Crystal	Symmetry	Functional	Remark	Result
triclinic TmWO₄Br	P1̄	DFT-r2SCAN	-	second-order elastic constant C24 6.0 GPa; second-order elastic constant C25 -1.8 GPa; second-order elastic constant C26 2.0 GPa; second-order elastic constant C34 3.5 GPa; second-order elastic constant C35 4.2 GPa; second-order elastic constant C36 1.1 GPa
Rb3Pr3P4S16	P-1	r2SCAN+rVV10	-	second-order elastic constant C45 1.2 GPa; second-order elastic constant C46 -0.6 GPa; second-order elastic constant C56 6.6 GPa
tetragonal Sr₂ScO₃F	P4/nmm	DFT-r2SCAN	-	second-order elastic constant C11 176 GPa; second-order elastic constant C12 70.5 GPa; second-order elastic constant C13 68.5 GPa; second-order elastic constant C33 176 GPa; second-order elastic constant C44 41.5 GPa; second-order elastic constant C66 65.9 GPa
triclinic C₁₈H₃₂N₄O₄	P1̄	r2SCAN+rVV10	-	second-order elastic constant C11 17.4 GPa; second-order elastic constant C12 12.2 GPa; second-order elastic constant C13 5.1 GPa; second-order elastic constant C22 15.6 GPa; second-order elastic constant C23 6.5 GPa; second-order elastic constant C33 25.6 GPa
CoRh6Zn	C2/m	DFT-r2SCAN	-	second-order elastic constant C44 142 GPa; second-order elastic constant C55 107 GPa; second-order elastic constant C66 156 GPa; second-order elastic constant C15 -32.0 GPa; second-order elastic constant C25 -2.7 GPa; second-order elastic constant C35 37.2 GPa
hexagonal Co₃GeSi₂	P6/mmm	DFT-r2SCAN	-	second-order elastic constant C11 377 GPa; second-order elastic constant C12 131 GPa; second-order elastic constant C13 89.8 GPa; second-order elastic constant C33 408 GPa; second-order elastic constant C44 113 GPa
orthorhombic TiFeSi	Amm2	DFT-r2SCAN	-	second-order elastic constant C11 196 GPa; second-order elastic constant C12 138 GPa; second-order elastic constant C13 115 GPa; second-order elastic constant C22 281 GPa; second-order elastic constant C23 73.5 GPa; second-order elastic constant C33 303 GPa
AgRh(SO4)2	C2/m	DFT-r2SCAN	-	second-order elastic constant C11 100 GPa; second-order elastic constant C12 42.9 GPa; second-order elastic constant C13 26.5 GPa; second-order elastic constant C22 174 GPa; second-order elastic constant C23 64.5 GPa; second-order elastic constant C33 84.4 GPa
orthorhombic TbNiSn	Pnma	DFT-r2SCAN	-	second-order elastic constant C11 154 GPa; second-order elastic constant C12 46.5 GPa; second-order elastic constant C13 66.2 GPa; second-order elastic constant C22 157 GPa; second-order elastic constant C23 96.0 GPa; second-order elastic constant C33 147 GPa
monoclinic Hf₂Ti₃Bi₂	C2/m	DFT-r2SCAN	-	second-order elastic constant C46 3.6 GPa
C12H10CoN2O6	C2/c	r2SCAN+rVV10	-	second-order elastic constant C44 7.1 GPa; second-order elastic constant C55 8.1 GPa; second-order elastic constant C66 13.3 GPa; second-order elastic constant C15 4.3 GPa; second-order elastic constant C25 7.7 GPa; second-order elastic constant C35 2.3 GPa
hexagonal ErTc₂	P6₃/mmc	DFT-r2SCAN	-	second-order elastic constant C11 205 GPa; second-order elastic constant C12 193 GPa; second-order elastic constant C13 150 GPa; second-order elastic constant C33 249 GPa; second-order elastic constant C44 9.6 GPa
tetragonal Hf₃NbZn₂	P4/mmm	DFT-r2SCAN	elastically unstable	second-order elastic constant C11 120 GPa; second-order elastic constant C12 156 GPa; second-order elastic constant C13 104 GPa; second-order elastic constant C33 135 GPa; second-order elastic constant C44 76.2 GPa; second-order elastic constant C66 68.5 GPa
orthorhombic RbNaNiAs₂	Cmcm	DFT-r2SCAN	-	second-order elastic constant C11 51.8 GPa; second-order elastic constant C12 13.0 GPa; second-order elastic constant C13 12.9 GPa; second-order elastic constant C22 53.3 GPa; second-order elastic constant C23 25.3 GPa; second-order elastic constant C33 51.4 GPa
SrCaAg2Bi2	P3m1	r2SCAN+rVV10	-	second-order elastic constant C11 100 GPa; second-order elastic constant C12 47.3 GPa; second-order elastic constant C13 25.9 GPa; second-order elastic constant C33 52.7 GPa; second-order elastic constant C44 30.3 GPa; second-order elastic constant C14 2.6 GPa
orthorhombic ordered Mg₀.₅Hg₀.₅Se	Pmn2₁	r2SCAN+rVV10	-	second-order elastic constant C11 73.2 GPa; second-order elastic constant C12 44.6 GPa; second-order elastic constant C13 38.9 GPa; second-order elastic constant C22 67.8 GPa; second-order elastic constant C23 34.8 GPa; second-order elastic constant C33 81.7 GPa
orthorhombic Sr₆PtAu₅	Cmmm	DFT-r2SCAN	-	second-order elastic constant C44 20.3 GPa; second-order elastic constant C55 20.1 GPa; second-order elastic constant C66 21.4 GPa
tetragonal TiNb₂Mn	I4/mmm	DFT-r2SCAN	-	second-order elastic constant C11 235 GPa; second-order elastic constant C12 190 GPa; second-order elastic constant C13 135 GPa; second-order elastic constant C33 216 GPa; second-order elastic constant C44 60.8 GPa; second-order elastic constant C66 85.8 GPa
orthorhombic LaCu₂Ga₅	Immm	DFT-r2SCAN	-	second-order elastic constant C44 48.6 GPa; second-order elastic constant C55 35.5 GPa; second-order elastic constant C66 61.7 GPa
orthorhombic Y₂HfN₃	Immm	DFT-r2SCAN	-	second-order elastic constant C44 143 GPa; second-order elastic constant C55 165 GPa; second-order elastic constant C66 146 GPa
monoclinic HgWO₄	C2/c	DFT-r2SCAN	-	second-order elastic constant C44 29.1 GPa; second-order elastic constant C55 34.0 GPa; second-order elastic constant C66 40.6 GPa; second-order elastic constant C15 -13.4 GPa; second-order elastic constant C25 -7.8 GPa; second-order elastic constant C35 -10.9 GPa
monoclinic MgGe₂VO₆	P2₁/c	r2SCAN+U	-	second-order elastic constant C11 214 GPa; second-order elastic constant C12 93.4 GPa; second-order elastic constant C13 97.4 GPa; second-order elastic constant C22 177 GPa; second-order elastic constant C23 77.3 GPa; second-order elastic constant C33 185 GPa
tetragonal CaGa₃Al₄	P4/mmm	DFT-r2SCAN	-	second-order elastic constant C11 102 GPa; second-order elastic constant C12 35.6 GPa; second-order elastic constant C13 52.1 GPa; second-order elastic constant C33 120 GPa; second-order elastic constant C44 44.1 GPa; second-order elastic constant C66 30.3 GPa
orthorhombic BaCuSnSb	Cmcm	r2SCAN+rVV10	-	second-order elastic constant C44 26.5 GPa; second-order elastic constant C55 29.0 GPa; second-order elastic constant C66 37.9 GPa
monoclinic Ba₂(H₂PO₃)₂(C₂O₄)	C2/c	r2SCAN+rVV10	-	second-order elastic constant C46 -2.0 GPa
monoclinic Sr₂In₃Bi₂	C2/m	r2SCAN+rVV10	-	second-order elastic constant C46 3.0 GPa
La3Fe2	C2/m	DFT-r2SCAN	-	second-order elastic constant C11 51.1 GPa; second-order elastic constant C12 24.5 GPa; second-order elastic constant C13 16.3 GPa; second-order elastic constant C22 38.7 GPa; second-order elastic constant C23 25.1 GPa; second-order elastic constant C33 48.6 GPa
MgZr2Pd2Zn2	C2/m	DFT-r2SCAN	-	second-order elastic constant C11 187 GPa; second-order elastic constant C12 86.0 GPa; second-order elastic constant C13 99.0 GPa; second-order elastic constant C22 197 GPa; second-order elastic constant C23 84.3 GPa; second-order elastic constant C33 177 GPa
triclinic GeAs₂O₇	P1̄	DFT-r2SCAN	-	second-order elastic constant C11 173 GPa; second-order elastic constant C12 43.3 GPa; second-order elastic constant C13 47.3 GPa; second-order elastic constant C22 112 GPa; second-order elastic constant C23 61.7 GPa; second-order elastic constant C33 102 GPa
orthorhombic Pd₂PtCu	Cmmm	DFT-r2SCAN	-	second-order elastic constant C44 96.0 GPa; second-order elastic constant C55 45.7 GPa; second-order elastic constant C66 92.3 GPa
triclinic Fe₆OF₁₁	P1	r2SCAN+U	-	second-order elastic constant C24 -13.1 GPa; second-order elastic constant C25 -3.5 GPa; second-order elastic constant C26 1.0 GPa; second-order elastic constant C34 -10.5 GPa; second-order elastic constant C35 2.1 GPa; second-order elastic constant C36 -1.0 GPa
tetragonal TiNbPdCu	P4mm	DFT-r2SCAN	-	second-order elastic constant C11 212 GPa; second-order elastic constant C12 163 GPa; second-order elastic constant C13 149 GPa; second-order elastic constant C33 226 GPa; second-order elastic constant C44 95.9 GPa; second-order elastic constant C66 82.8 GPa